DFT results

| crystal | space group | case | method | remark | result |
|---|---|---|---|---|---|
| Mg₂Rh₆C | Fm-3m, no. 225 | P substitutional on C, 1 of 4 replaced | r²SCAN | - | DOS within ~0.4 eV of EF 0.750 states/eV per atom |
| AgGa6Sn | P4/mmm | neutral Sn vacancy, 32-atom cell | PBEsol+D3(BJ) | - | DOS within ~0.4 eV of EF 0.398 states/eV per atom |
| La₂Cu₃MnGe₄ | P-4m2, no. 115 | neutral Mn on the Ge site (site 1 of 3), 30-site supercell | r2SCAN+rVV10 | - | DOS within ~0.4 eV of EF 0.325 states/eV per atom; DOS spin polarization near EF 10.81 %; net spin magnetic moment per cell 16.92 μB; largest local magnetic moment (spin contribution) 4.107 μB |
| Zr6RuTe2 | P-62m | - | HSE | - | DOS within ~0.4 eV of EF 0.548 states/eV per atom; Voigt–Reuss–Hill shear modulus 68.48 GPa; VRH Young's modulus 173.8 GPa; elastic constant C11 212.4 GPa; elastic constant C12 88.61 GPa; elastic constant C13 83.12 GPa |
| Sr3Mg2 | P4/mbm | Ca substituting for Sr (4-fold site), 1 in 18 | HSE | - | DOS within ~0.4 eV of EF 0.832 states/eV per atom |
| RuB₂ | Pmmn, no. 59 | Si substitutional on Ru, Si doping level: 12.5% | r²SCAN | - | DOS within ~0.4 eV of EF 0.242 states/eV per atom |
| CaCu₁₁Si | P-1, no. 2 | - | GGA-PBEsol | - | DOS within ~0.4 eV of EF 0.326 states/eV per atom |
| CaLaPt₄Sn₂ | P-6m2, no. 187 | - | optB86b-vdW | - | DOS within ~0.4 eV of EF 0.504 states/eV per atom |
| Ca₂Rh₃As | R-3m, no. 166 | Au substitutional on Rh, 1 of 12 replaced | SOGGA | - | DOS within ~0.4 eV of EF 0.518 states/eV per atom |
| Mg4Ir2GeSi | P-6m2 | Ga substituting for Ge, 1 in 4 | optPBE-vdW | - | DOS within ~0.4 eV of EF 0.345 states/eV per atom |
| PtGaGe | F-43m | neutral Ge-on-Pt antisite, 24-atom cell | r²SCAN | - | DOS within ~0.4 eV of EF 0.297 states/eV per atom |
| Hf₂CN | I4₁/amd, no. 141 | S substitutional on N, 1 of 8 replaced | HSE | - | DOS within ~0.4 eV of EF 0.190 states/eV per atom |
| YScSe₂ | P4/mmm, no. 123 | - | GGA-PBEsol | - | DOS within ~0.4 eV of EF 0.589 states/eV per atom |
| LaIrSn | P31m, no. 157 | - | mBEEF | - | DOS within ~0.4 eV of EF 0.567 states/eV per atom |
| PtNi₇Ge₅Si₃ | Pm, no. 6 | - | HISS | - | DOS within ~0.4 eV of EF 0.202 states/eV per atom |
| La₄Pt₃Au | Pmm2, no. 25 | - | GGA-PBEsol | - | DOS within ~0.4 eV of EF 0.754 states/eV per atom |
| TaAl₇ | Fm-3m, no. 225 | Pb substitutional on Al (next to 10 Al and 2 Ta), 1 of 56 replaced | r2SCAN+SOC | - | DOS within ~0.4 eV of EF 0.566 states/eV per atom |
| Hf₃MnIr₂ | P4/mmm, no. 123 | neutral missing Mn atom, 24-site supercell | WC | - | DOS within ~0.4 eV of EF 0.550 states/eV per atom |
| Mo₆PtGa | Pm-3, no. 200 | neutral Ga on the Mo site, 32-site supercell | r2SCAN-L | - | DOS within ~0.4 eV of EF 0.724 states/eV per atom |
| PdNiCuIn₂ | P3m1, no. 156 | neutral native Pd interstitial, 30-site supercell | GGA-PBEsol | - | DOS within ~0.4 eV of EF 0.438 states/eV per atom |
| TaW2B4 | Immm | - | r²SCAN | - | DOS within ~0.4 eV of EF 0.298 states/eV per atom |
| TiMo₃S₅Se₃ | Cm, no. 8 | neutral Se on the S site (site 2 of 5), 24-site supercell | GFN1-xTB (tight binding) | doubtful: it relaxed to a cell whose proportions differ from the given one's by over 8% | DOS within ~0.4 eV of EF 0.431 states/eV per atom |
| Sr2Ag4SbAs3 | P-4m2 | neutral Sb interstitial, 30-atom cell | HISS | - | DOS within ~0.4 eV of EF 0.180 states/eV per atom |
| Sn₂Se₃ | R-3m, no. 166 | neutral native Sn interstitial, 35-site supercell | rVV10 | - | DOS within ~0.4 eV of EF 0.494 states/eV per atom |
| Co3Ni | P63/mmc | neutral H interstitial, 24-atom cell | r²SCAN | - | DOS within ~0.4 eV of EF 0.613 states/eV per atom; DOS spin polarization near EF -59.60 %; net spin magnetic moment per cell 35.93 μB; largest local magnetic moment (spin contribution) 1.929 μB |
| YBiSe | P4/nmm, no. 129 | - | r²SCAN | doubtful: the k-mesh, or the interpolation on it, may be too coarse | DOS within ~0.4 eV of EF 0.094 states/eV per atom |
| Fe₆SiGe₂ | P31m, no. 157 | neutral missing Fe atom (4-fold site), 27-site supercell | r2SCAN+rVV10 | - | DOS within ~0.4 eV of EF 0.512 states/eV per atom; DOS spin polarization near EF -55.56 %; net spin magnetic moment per cell 37.77 μB; largest local magnetic moment (spin contribution) 2.681 μB |
| AgMnTiS4 | Imma | In substituting for Ti, 1 in 4 | r²SCAN | - | DOS within ~0.4 eV of EF 0.310 states/eV per atom; net spin magnetic moment per cell 0.021 μB; largest local magnetic moment (spin contribution) 3.454 μB |
| Pt₃SSe₃Te₂ | Cm, no. 8 | Br substitutional on Te (site 2 of 2), 1 of 12 replaced | r2SCAN+D3(BJ) | - | DOS within ~0.4 eV of EF 0.280 states/eV per atom |
| BaAuIn2Si | I4mm | - | GGA-PBEsol | - | DOS within ~0.4 eV of EF 0.366 states/eV per atom |
| Au₉CuIn₂ | P4/mmm, no. 123 | Hg substitutional on Au (site 3 of 4), 1 of 18 replaced | GGA-PBEsol | - | DOS within ~0.4 eV of EF 0.323 states/eV per atom |
| WNi6Ga | P4/mmm | - | GGA-PBEsol | - | DOS within ~0.4 eV of EF 0.738 states/eV per atom |